DFT results

1. Co3Fe2Ni2Pt (Cmmm): GGA-PBEsol (remark: doubtful) magnetocrystalline anisotropy (positive for an easy axis) 0.079 meV/atom, magnetocrystalline anisotropy per volume (positive for an easy axis) 1.128 MJ/m³
2. TiNb6Al (Amm2): SCAN+rVV10 calculated band gap 0.0 eV
3. EuGe2PdRu (I-4m2): r²SCAN formation energy -0.7 eV per atom
4. CsLaSeTe (R3m): LDA (remark: doubtful: it includes the strain energy of another functional's geometry) formation energy -1.6 eV per atom
5. IrSiZr (P-62m): HSE (remark: doubtful: it includes the strain energy of another functional's geometry) formation energy -1.3 eV per atom
6. GeF4 (C2/c): vdW-DF-C09 mean electron effective mass 0.99 electron masses
7. GeHfNi4Zn2 (P4/mmm): AM05 density of states within about 0.2 eV of the Fermi level 0.556 states/eV per atom
8. C18H12ClN3O3 (P-1): vdW-DF2 formation energy -0.2 eV per atom